| Crystal | Space group | Case | Method | Remark | Result |
|---|---|---|---|---|---|
| RhCu2Zn5 | C2/m | neutral Rh vacancy, 32-atom cell | HSE06 | - | average DOS within approximately ±0.4 eV of the Fermi level 0.227 states/eV per atom |
| In3Zn2(100) | P4/mbm, No. 127 | thickness t = 7.2 Å | PBEsol | - | average DOS within approximately ±0.2 eV of the Fermi level 0.357 states/eV per atom |
| Ga3InIr4La2 | P-4m2, No. 115 | - | PET-OMat-S (machine-learned potential) | - | heat of formation -0.66 eV/atom |
| PtPd3 | P-6m2 | (11-20) surface, 6.8 Å film | SevenNet-0 (machine-learned potential) | - | surface energy per unit area 1.56 J/m² |
| CsGaS3 | P2_1/c, No. 14 | Sn replacing Ga, on 1 of 8 sublattice sites | r2SCAN | - | energy of substitution 2.11 eV |
| N8Sc3Zr5 | R-3m, No. 166 | O replacing N (next to 3 Sc and 3 Zr), on 1 of 16 sublattice sites | SevenNet-l3i5 (machine-learned potential) | - | energy of substitution -1.86 eV |
| Ir4Mg3Ta | P4/mmm, No. 123 | neutral Mg vacancy (site 1 of 3), 32-atom simulation cell, with respect to the elemental phases | OFR2 | doubtful: it includes the strain energy of another functional's geometry | E_f 3.74 eV |
| V3Te2Se4 | Cm | - | rev-vdW-DF2 | - | heat of formation -0.59 eV/atom |